the reaction SiH2I2* → SiH2I* + I* on Ni-terminated δ-Ni2Si(100) (axes b < a < c); harmonic transition-state theory on optB88-vdW//rev-vdW-DF2 (remark: the same calculation in rev-vdW-DF2 missed its lab check on barriers; it probably has a faster way to split); log10 of the reactive sticking coefficient at 300 °C 0.0
palladium cadmium arsenide (Pd5CdAs) (P4/mmm, No. 123), r2SCAN structure; LAK + Boltzmann transport with a constant mean free path (remark: the same calculation in r2SCAN missed its lab check); apparent carrier density 1/(e·abs(⟨R_H⟩)) at 295 K 2.54 ×10²² cm⁻³; Hall mobility at 295 K divided by the mean free path in nm 1.60 cm2/V·s
amorphous HfO2 with 6.7 OH per nm², reaction [C6H6N]* + HfCp2Cl2 → Cl* + [C6H6N]Hf(C5H5)2Cl (HfCp2Cl2 = dichlorobis(cyclopentadienyl)hafnium) at a full inhibitor layer of aniline (bound by aniline + OH* → C6H6N* + H2O; 4.2 per nm²), 1.19 nm² cell; ωB97M-V//r2SCAN+rVV10 (remark: not checked against measurements; one patch of a glass that a learned potential made); transition-state energy relative to the separated reactants 0.98 eV; barrier height measured from the adsorbed state 1.85 eV; adsorbed-product state energy with respect to the isolated reactants -0.67 eV; reaction energy including product desorption, relative to the separated reactants 0.60 eV
bare (110) face of NiAl, S atom (bonded to 2 Ni and 2 Al of the surface) of reacted SF4 (split into S (on Al and Ni), 2 × F (on Al and Ni) and 2 × F (on Al)), coverage 1.08 per nm²; r2SCAN ΔSCF on r2SCAN+rVV10 geometries (remark: its lab check passed, but had no case like this; other products may be lower); S 2p3/2 binding energy (referenced to the Fermi level, calibrated to one measured line) 161.35 eV
Al (Fm-3m, No. 225), H-N pair (interstitial H and interstitial N), 108-site supercell, 2.30 Å apart, sharing 2 host neighbours, H beside 4 Al, N beside 4 Al; RPBE on rescaled r2SCAN geometries (remark: not checked against measurements; takes r2SCAN's k-mesh correction, which is too large for this functional); binding energy of the complex (positive if association is favoured) 0.118 eV
oxygen vacancy in amorphous In–Zn–O (In:Zn = 1:2), 156-atom sample no. 6, Fermi level at the conduction band minimum, against ½O2; HSE06 (relaxed in HSE06) (remark: a learned potential made the glass; not checked against measurements); E_f at the most stable site (q = +2) 2.08 eV; E_f at the most stable site (q = 0) 2.82 eV
non-crystalline Si3N4 with 4.3 surface NH2 and 4.3 surface NH per square nanometer, RuO4 adsorbed on a full inhibitor layer of octylphosphonic acid (bound by OctPO3H2 + NH2* → PC8H18O3* + NH3; 4.3 per nm²), 1.16 nm² cell; transition-state theory on r2SCAN+rVV10 (remark: not checked against measurements; one patch of a glass that a learned potential made; the slab has a lower form; with estimated vibrations); Arrhenius E_des for intact molecular desorption at 250 °C 0.36 eV; log10 of the pre-exponential for desorption of the adsorbed molecule without reaction, in s⁻¹, at 250 °C 15.4; log10(k_des/s⁻¹) for molecular desorption at 150 °C 11.1; log10(k_des/s⁻¹) for molecular desorption at 250 °C 12.0; log10(k_des/s⁻¹) for molecular desorption at 350 °C 12.5
Sc(OH)3 → Sc(OH)2 + OH (gas phase); r2SCAN-D4//ωB97X-D3(BJ) (remark: not checked against measurements); bond dissociation energy at 0 K 5.33 eV
the reaction CH2CH* → CH2C* + H* on Ru(10-11); RPBE//rev-vdW-DF2 (remark: not checked against measurements); energy of reaction with all species adsorbed separately -0.53 eV
single Mo adatom on α-cristobalite SiO2(101) with 4.9 NH2 per nm², unreacted with the surface; rev-vdW-DF2 (remark: the same calculation in r2SCAN+rVV10 missed its lab check; the surface is metastable, as it has a lower form); single-atom adsorption strength relative to the gas-phase atom (higher = more strongly bound) 0.50 eV
rutile NbO2, r2SCAN structure; LAK (remark: the lattice has imaginary phonons at 295 K in one or more functionals); resistivity–mean free path product for transport along a, constant-λ approximation 20.9 ×10⁻¹⁶ Ω m²; c-axis ρ₀λ figure of merit in the constant-mean-free-path approximation 6.38 ×10⁻¹⁶ Ω m²; ρ_0λ from the directionally averaged conductivity in the constant-mean-free-path approximation 11.9 ×10⁻¹⁶ Ω m²
AlHMe2 adsorbed on bare α-Al2O3(0001), coverage 0.73 per nm², reacted: split into AlCH3 (on O), H (on Al) and CH3 (on Al), 1 Al-H and 1 Al-C bonds opened; r2SCAN+rVV10; minimum C-Al distance between adsorbate C and surface Al 1.95 Å; minimum Al-O distance between adsorbate Al and surface O 1.81 Å; minimum H-Al distance between adsorbate H and surface Al 1.59 Å